Simulation summary

Task: estimate the r2SCAN+rVV10 result for the reaction WF6 → WF5* + F* at a full inhibitor layer of bis(dimethylamino)dimethylsilane (bound by SiMe2(NMe2)2 → SiC4H12N* + C2H6N*; 1.3 per nm²) on bare W(110) (1.48 nm² cell) (remark: the inhibitors move aside, over an unknown barrier).
Answer: shorter reacting W-F distance at the transition state 2.19 Å, max of the two reacting W-F distances at the TS 2.64 Å and transition-state W–W separation at the reaction centre 2.80 Å